{"compound": "hexagonal YCuO2(11-22) on tetragonal AgAlSe2(101)", "method": "r²SCAN+rVV10 with HSE06 band edges", "hole barrier from YCuO2 into AgAlSe2 [eV]": -0.387, "electron barrier from AgAlSe2 into YCuO2 [eV]": 1.23}
{"compound": "Fm-3m BaSe(100) on I4/mmm Sr4P2O(001), fit 2", "method": "r²SCAN+rVV10 with HSE06 band edges", "hole barrier from BaSe into Sr4P2O [eV]": -1.24, "electron barrier from Sr4P2O into BaSe [eV]": -0.474}